MACE-MPA-0 (machine-learned potential) predicts that AgCo₃NbNi (space group Cm) (Cm-ordered, unlike-pair fraction 42%) has a ΔEf of -0.02 eV atom⁻¹.
SOGGA gives BaCa₆ (space group R-3) (remark: doubtful: it includes the strain energy of another functional's geometry) a ΔEf of 0.02 eV atom⁻¹.
BEEF-vdW gives CeP₅ (space group P2₁/m) (remark: doubtful) a ΔEf of -0.55 eV atom⁻¹.
PBEsol predicts that Cr₂Ta₃W₃ (space group Immm) has a ΔEf of 0.00 eV atom⁻¹.
HSE06 gives PbS₃Zn₂ (space group P3m1) a ΔEf of -0.68 eV atom⁻¹.
PBEsol+D3(BJ) predicts that ORb₂Sb₂Se₃ (space group P1) (remark: doubtful: it includes the strain energy of another functional's geometry) has a ΔEf of -0.81 eV atom⁻¹.
LDA gives CoFeGa₂Hf₂Ir₂ (space group P-4m2) a ΔEf of -0.67 eV atom⁻¹.
PET-OMat-S (machine-learned potential) predicts that Be₂Se₂Te₅Zn₅ (space group R3m) has a ΔEf of -0.48 eV atom⁻¹.
MACE-MPA-0 (machine-learned potential) gives CdCu₂S₄Si (space group Ama2) a ΔEf of -0.38 eV atom⁻¹.
r2SCAN predicts that ordered SrHf₀.₅Ti₀.₅Se₃ (space group P4mm) has a ΔEf of -1.60 eV atom⁻¹.
HSE06 gives WGe (space group P4/nmm) (remark: doubtful: it includes the strain energy of another functional's geometry) a ΔEf of 0.08 eV atom⁻¹.
HSE06 predicts that BiCo₂Cu₂In₂Sb (space group P1) (P1-ordered, unlike-pair fraction 50%) (remark: doubtful: it includes the strain energy of another functional's geometry) has a ΔEf of 0.24 eV atom⁻¹.
RPA@PBEsol predicts that RuZrTaN2 (space group R3m) (remark: doubtful: it includes the strain energy of another functional's geometry) has a ΔEf of -0.74 eV atom⁻¹.
r2SCAN gives C₂N₂VW₃ (space group P3m1) a ΔEf of -0.37 eV atom⁻¹.
PBEsol gives Al₃NiRh (space group P3m1) a ΔEf of -0.71 eV atom⁻¹.
PBEsol predicts that Pb₃SeSi (space group Imma) has a ΔEf of 0.15 eV atom⁻¹.
LDA predicts that Sc3CuPt (space group P2/m) (remark: doubtful: it includes the strain energy of another functional's geometry) has a ΔEf of -0.55 eV atom⁻¹.
MACE-MPA-0 (machine-learned potential) predicts that Hf₃In₃Zr₂ (space group Immm) has a ΔEf of -0.18 eV atom⁻¹.
HSE06 predicts that ClCsF₂ (space group P6₃/mmc) has a ΔEf of -1.72 eV atom⁻¹.
MACE-MPA-0 (machine-learned potential) predicts that O₇PbSi₂Zr (space group C2) has a ΔEf of -2.81 eV atom⁻¹.
PET-OMat-S (machine-learned potential) gives GeTiW (space group P4/nmm) a ΔEf of -0.29 eV atom⁻¹.
HSE06 predicts that ThSi2-type YSi2 (space group I41/amd) has a ΔEf of -0.57 eV atom⁻¹.
LAK gives BeGeTe₄Tl₂ (space group I-42m) (I-42m-ordered, unlike-pair fraction 33%) (remark: doubtful: it includes the strain energy of another functional's geometry) a ΔEf of -0.19 eV atom⁻¹.
r2SCAN gives Ag₃Mg (space group Pmmn) a ΔEf of -0.13 eV atom⁻¹.
LDA predicts that BS (space group P6₃mc) has a ΔEf of 0.29 eV atom⁻¹.
PBEsol gives Ag₂Au₆GaSb (space group C2) a ΔEf of -0.04 eV atom⁻¹.
LDA predicts that Ti5Ir (space group P4/mmm) (remark: doubtful: it includes the strain energy of another functional's geometry) has a ΔEf of -0.30 eV atom⁻¹.
HSE06 predicts that TiV2Mn (space group Fm-3m) has a ΔEf of 0.48 eV atom⁻¹.
r2SCAN predicts that RbNaGeF6 (space group P312) has a ΔEf of -2.96 eV atom⁻¹.
r2SCAN predicts that Pd₄Sc₃Ti (space group I4/mmm) has a ΔEf of -0.80 eV atom⁻¹.
mBEEF gives Ag2Ir5 (space group I4/mmm) (remark: doubtful: it includes the strain energy of another functional's geometry) a ΔEf of 0.18 eV atom⁻¹.
PET-OMat-S (machine-learned potential) gives ZrNi3Ge2 (space group P63/mmc) a ΔEf of -0.53 eV atom⁻¹.